Calculated properties

According to revPBE, AlFeO6Y2 (space group Fm-3m) (pressure: 20 GPa) has a calculated band gap of 0.00 eV.
According to DFT-LDA, Hg2Mn2N (space group Cmmm) has a calculated band gap of 0.00 eV.